[HSE] WMo2Te4Se2 (space group P3m1): theoretical minimum direct band gap = 0.48 eV, theoretical SOC-corrected band gap = 0.15 eV, theoretical min. direct gap (incl. SOC) = 0.15 eV
[r²SCAN] RbRhSe2 (space group R-3m, No. 166): minimum Rh–Se interatomic distance = 2.54 angstrom, minimum Rb–Se interatomic distance = 3.36 angstrom
[r²SCAN] Pd8As (space group I4/mmm, No. 139): Vzz(As) = 1.20 ×10²¹ V/m², asymmetry parameter of the electric field gradient at As = 0.00, abs(CQ) for As = 9.01 MHz, max. NQR freq. (As) = 4.51 MHz
[r²SCAN] BaCaPdAu (space group R3m, No. 160): wavelength of the reflectance dip = 500 nm, reflectance at the dip = 37 %
[r²SCAN] Ca3Cu2Si3 (space group Cmcm, No. 63): Cu 3d PDOS per atom integrated over occupied states = 9.8, copper 3d band centre (filled states only, Fermi level at zero) = -3.28 eV, Si 3p PDOS per atom integrated over occupied states = 3.7, silicon 3p band centre (filled states only, Fermi level at zero) = -2.18 eV
[r²SCAN] BaCaAu4In2 (space group R-3m): reflectance at 450 nm = 43 %, reflectance at 550 nm = 66 %, reflectance at 633 nm = 69 %, reflectance at 650 nm = 70 %
[r²SCAN] Ba4Cu2O7 (space group P21/c): Vzz(Cu) = -10.9 ×10²¹ V/m², asymmetry parameter of the electric field gradient at Cu = 0.28, abs(CQ) for Cu = 57.9 MHz, max. NQR freq. (Cu) = 29.3 MHz
[r²SCAN] L12 CrPd3 (space group Pm-3m): Re εr at 633 nm wavelength = -11, Im(ε) at 633 nm = 12
[r2SCAN+U] La3CoAl2O9 (space group P-3m1): B0 = 214 GPa
[r²SCAN] WCo7 (space group Fm-3m): volume per atom = 11.1 Å³/atom
[r²SCAN] V5Si2P (space group I4/mcm, No. 140): average atomic basin volume of vanadium from Bader analysis = 10.7 Å³, average atomic basin volume of silicon from Bader analysis = 15.4 Å³, average atomic basin volume of phosphorus from Bader analysis = 18.0 Å³
[r²SCAN] Pt3ZnB (space group R-3m, No. 166): average atomic basin volume of platinum from Bader analysis = 17.7 Å³, average atomic basin volume of zinc from Bader analysis = 12.4 Å³, average atomic basin volume of boron from Bader analysis = 5.8 Å³
[r2SCAN+rVV10] NaScPaSe4 (space group Imma, No. 74): energy above the hull (EAH) = 74 meV atom⁻¹, cohesive energy Ec = 4.97 eV atom⁻¹, ρ = 5.13 g/cm³, ΔHf (incl. SOC) = -1.681 eV atom⁻¹
[r2SCAN+rVV10] Al(SH)S (space group Pm, No. 6): effective mass of electrons at an angle of 3° to the normal of the ab plane = 0.71 m₀, me*[010] = 0.98 m₀, electron effective mass at 3° from the a axis = 1.9 m₀
[r²SCAN] CuInHfSe2S (space group Cmcm, No. 63): abs(CQ) for In = 31.8 MHz, max. NQR freq. (In) = 5.18 MHz, Vzz(Hf) = -5.56 ×10²¹ V/m², asymmetry parameter of the electric field gradient at Hf = 0.66, abs(CQ) for Hf = 453 MHz, max. NQR freq. (Hf) = 92.6 MHz
[r²SCAN] Ta4Rh3 (space group P6/mmm, No. 191): volume per atom = 16.2 Å³/atom
[r²SCAN] NaLiNpO4 (space group Imma): energy above the hull (EAH) = 43 meV atom⁻¹, cohesive energy Ec = 5.31 eV atom⁻¹, ρ = 5.88 g/cm³, ΔHf (incl. SOC) = -2.718 eV atom⁻¹
[r²SCAN] Ta4Ni4Ir5 (space group I4/m, No. 87): electronic DOS at the Fermi energy = 0.48 per eV per atom
[r²SCAN] BaSrAuZn (space group Amm2, No. 38): volume per atom = 32.6 Å³/atom
[r²SCAN] Sr3In5 (space group Cmcm, No. 63): avg. Bader charge (Sr) = 1.33 e, avg. Bader charge (In) = -0.80 e
[HSE] Mg2SnSiP4 (space group I-4): theoretical minimum direct band gap = 2.34 eV, theoretical SOC-corrected band gap = 2.33 eV, theoretical min. direct gap (incl. SOC) = 2.33 eV
[r²SCAN] Mg2ScUN4 (space group P2/m, No. 10): average atomic basin volume of magnesium from Bader analysis = 5.2 Å³, average atomic basin volume of scandium from Bader analysis = 8.8 Å³, average atomic basin volume of uranium from Bader analysis = 15.2 Å³, average atomic basin volume of nitrogen from Bader analysis = 15.5 Å³
[r²SCAN] In4Sn5Bi (space group P4/mmm, No. 123): theoretical SOC-corrected band gap = 0.00 eV
[r2SCAN+rVV10] CsDyZnTe3 (space group Cmcm, No. 63): B0 = 23 GPa
[r²SCAN] ScNb3Mn8 (space group Cm, No. 8): B0 = 93 GPa
[r²SCAN] Y3PtIn3Sn2 (space group P-62m, No. 189): ε″ (interband, 3 eV) = 18, ε″ (interband, 5 eV) = 7.1
[r²SCAN] BaRh2Cu (space group R-3m, No. 166): bare intraband plasma frequency ħω_p = 2.71 eV, minimum unscreened plasma energy over polarizations = 0.74 eV, energy of the lowest-lying plasmon = 6.61 eV, solar absorptance of an opaque sample = 42 %, VLT (10 nm film) = 25 %, width of the hyperbolic region = 0.05 eV
[r²SCAN] ordered Hf0.5Ti1.5N (space group Amm2, No. 38): minimum Ti–N interatomic distance = 2.08 angstrom, minimum Hf–N interatomic distance = 2.19 angstrom
[r²SCAN] Ta2V2C3 (space group C2/m, No. 12): average atomic basin volume of tantalum from Bader analysis = 12.9 Å³, average atomic basin volume of vanadium from Bader analysis = 9.8 Å³, average atomic basin volume of carbon from Bader analysis = 11.2 Å³
[r2SCAN+U] Y2NiCoO6 (space group R-3, No. 148): magnetic moment = 0.30 μB/atom
[r²SCAN] Sr2Al2Si (space group C2/m, No. 12): ε″ (interband, 3 eV) = 12, ε″ (interband, 5 eV) = 5.2
[r²SCAN] Ba2Ge3 (space group Imm2, No. 44): volume per atom = 32.1 Å³/atom